Computed values

crystal, symmetry, case, theory, remark, result
rhombohedral Na2TcI6, "R-3, no. 148", "freestanding sheet, 3-layer", r2SCAN+rVV10, -, cleavage energy 0.24 J/m2
monoclinic Fr2NaAgS2, "C2/m, no. 12", -, PET-MAD-S 1.6+D3(BJ) (machine-learned potential), -, energy of mixing from FrAgS and FrNaS in the Cmcm structure -6.405 meV/atom
orthorhombic MnAlSi, "Pnma, no. 62", "neutral Si vacancy defect, pure-element reservoirs, 24-atom supercell", PET-OMat-S (machine-learned potential), -, formation energy 2.71 eV
orthorhombic La2Ru3CoGa4, "C222, no. 21", "substitutional Cu on the Ru site (site 2 of 3), on 1 of 9 sublattice sites", r2SCAN+SOC, doubtful: it includes the strain energy of another functional's geometry, substitution energy -0.15 eV
(110)-oriented monoclinic Pd8Zn2Sb surface, "C2/m, no. 12", thickness t = 7.7 Å, optPBE-vdW, -, density of states within about 0.2 eV of the Fermi level 0.463 states/eV per atom
(111)-oriented cubic Pd6BBi2 surface, "Fm-3m, no. 225", thickness t = 9.6 Å, r²SCAN, -, surface energy 0.82 J/m2
orthorhombic ZrTe5, "Cmcm, no. 63", "substitutional Sn on the Zr site, on 1 of 6 sublattice sites", rVV10, doubtful, substitution energy 3.46 eV
Ti2GaC MAX phase, -, "substitutional Cu on the Ga site, 25% Cu substitution", DFT-LDA, -, density of states within about 0.4 eV of the Fermi level 0.506 states/eV per atom
(110)-oriented monoclinic BaBiBO4 surface, "C2/m, no. 12", thickness t = 9.5 Å, GGA-PBEsol, -, surface energy 0.70 J/m2
cubic BaSiF6, "Fm-3m, no. 225", -, PET-MAD-S 1.6 (machine-learned potential), without LO-TO splitting, highest zone-center phonon frequency 706 cm-1
AuTe2Cl, Cm, "(010) surface, 4.0 Å film", HSE, doubtful, electron affinity 5.27 eV
(001)-oriented orthorhombic YCuS2 surface, "P212121, no. 19", thickness t = 12.4 Å, HISS, -, theoretical band gap 2.57 eV